Calculated properties

At the PBEsol level, Pd4CuAl3 in #229 shows a ρ of 8.60 g cm⁻³ and a N(EF) of 0.39 per eV per atom.
According to PBEsol, at 300 K with vibrations, CuGaGe2P4 in #82 has an atomic volume at 300 K with phonon contributions (PBEsol) of 19.36 A^3/atom.
At the r2SCAN with independent particles and G0W0's gap level, Ba2TiGeO6 in Fm-3m shows a high-frequency dielectric constant ε∞ in the independent-particle approximation of 4.64, an Abbe's number of 26.4, a difference in optical absorption threshold between polarizations of 0.00 eV and an α(230 nm) of 34.38 per μm.
According to PBEsol, Reuss's bound at 300 K, Tm4IrHg2Cd in #123 has a PBEsol Reuss bulk modulus KR at 300 K of 87.5 GPa.
At the r2SCAN+rVV10 level, ThAuBi in #187 shows a ΔEf of -0.47 eV/atom.
According to r2SCAN, strontium uranate in #65 has a ΔEf of -3.36 eV/atom. In the lab, SrUO4 (β, Pbcm) shows a formation enthalpy of -469.9 kcal/mol (298 K, solution calorimetry).
At the r2SCAN, from the Fermi surface level, ZrFeCo in #74 shows a directionally averaged Drude plasma energy of 3.49 eV.
At the r2SCAN+rVV10 level, mercury(II) oxide in #15 shows a ρ of 11.20 g cm⁻³, a decomposition energy (negative if stable) of -413 meV/atom and a cohesive energy of the solid of 2.24 eV/atom. Experimentally, HgO (Pnma) has a density of 11.2 g/cm³ (298 K) and a cohesive energy of 400 kJ/mol (heats of formation).